formula & system & theory & remark & Hirshfeld spin moment of Ag [μ_B] & total magnetic moment [μ_B] \\
\hline
Ag adatom on suspended graphene containing a divacancy (DV) & at the global minimum of the potential energy surface & r2SCAN+rVV10 & the spin state depends on the k-mesh & 0.05 & 1 \\
Ag/1T-HfS2 monolayer with one upper-face S monovacancy (one Ag atom, no substrate) & transition state for permeation through the layer & r2SCAN+rVV10 & the spin state depends on the k-mesh & 0.07 & 1 \\